formula	space group	method	result
PbPtO₄	C2/m	r²SCAN+rVV10 shifted to the HSE06 gap	calculated absorption onset relative to the band gap 0.31 eV; energy at which direct absorption first reaches 10 per micrometre 2.76 eV; 589 nm absorption coefficient due to k-conserving transitions 0.00 per μm; ideal solar conversion efficiency of a 0.5 micron thick PV cell without phonon-assisted absorption 9.5 %
K₄HgP₂	R3̄m	r²SCAN+rVV10	formation enthalpy -0.48 eV/atom